r2SCAN+rVV10//rev-vdW-DF2 run on RuCl(CO)3(ads) → Ru(CO)3(ads) + Cl(ads) on the Ru(0001) surface (remark: this method puts whole depositions too far uphill) finished: reaction energy at infinite separation of the adsorbed species = -0.17 eV
rev-vdW-DF2//r2SCAN+rVV10 run on bare copper(111), reaction Hf(NMe2)4 → C8H23HfN4* + H* (by C-H scission; Hf(NMe2)4 = tetrakis(dimethylamido)hafnium) at a full inhibitor layer of methanethiol (bound by MeSH → CH3S* + ½ H2; 6.1 per nm²), 1.48 nm² supercell (remark: not checked against measurements; other bonds change too; the inhibitors move aside, over an unknown barrier) finished: reaction energy with the products still adsorbed, referenced to the separated reactants = 0.35 eV